Q: What does DFT (PBEsol) give for tetragonal Ir2ZnB2 (I4/mmm)?
A: The product of λ and the phonons' mean square energy is 150 meV² and the logarithmic mean energy of the phonons that couple is 17.1 meV.